Computed values

crystal	system	theory	remark	result
nitrogen–silicon neutral-atom pair in isolation	lowest-energy electronic solution found, vs. two non-interacting atoms	scalar-relativistic PBE0	not checked against measurements	pair potential V(r) at r = 0.9 Å 37.78 eV; pair potential V(r) at r = 1 Å 19.97 eV; pair potential V(r) at r = 1.1 Å 8.762 eV; pair potential V(r) at r = 1.2 Å 2.055 eV; pair potential V(r) at r = 1.3 Å -1.719 eV; pair potential V(r) at r = 1.4 Å -3.633 eV
boron–iron neutral-atom pair in isolation	lowest-energy electronic solution found, vs. two non-interacting atoms	scalar-relativistic ωB97M-V	not checked against measurements	pair potential V(r) at r = 0.8 Å 48.95 eV; pair potential V(r) at r = 0.9 Å 26.98 eV; pair potential V(r) at r = 1 Å 14.56 eV; pair potential V(r) at r = 1.1 Å 7.451 eV; pair potential V(r) at r = 1.2 Å 3.305 eV; pair potential V(r) at r = 1.3 Å 0.922 eV